[hybrid DFT (HSE06)] intermetallic AuZn₅ (Amm2) (remark: doubtful: it includes the strain energy of another functional's geometry): energy relative to the Cmmm structure = -22.67 meV/atom
[mBEEF] intermetallic Sr₂Au₂Bi (Immm) (remark: doubtful: it includes the strain energy of another functional's geometry): energy relative to the Cmmm structure = 44.64 meV/atom
[RPA@r2SCAN] Mo2Co3Al (P4/mmm): energy relative to the Cmmm structure = -92.62 meV/atom
[hybrid DFT (HSE06)] ZnNi5 (P6/mmm) (remark: doubtful: it includes the strain energy of another functional's geometry): energy relative to the Cmmm structure = 221.9 meV/atom
[hybrid DFT (HSE06)] intermetallic LaPd₄Zn (F4̄3m) (remark: doubtful: it includes the strain energy of another functional's geometry): energy relative to the Cmmm structure = 120.4 meV/atom
[LAK] intermetallic Mg₅Y (C2/m) (remark: doubtful: it includes the strain energy of another functional's geometry): energy relative to the Cmmm structure = 31.04 meV/atom